DFT results

VASP (HSE06 single points, Freysoldt) gives threefold oxygen vacancy next to both dopants in (Ti, Sc) co-doped HfO2 at Δμ(O) = −1.7 eV (remark: Fermi level 2 eV below the conduction edge) a formation energy of the defect of 2.64 eV.